Computed values

tin copper oxide (SnCuO2) (P4mm, #99) was studied in PBE+D3(BJ), where its volume equals 15.5 Å³ per atom. In3BNP3 (Amm2, #38) was studied in PBE, where its volume equals 19.6 Å³ per atom.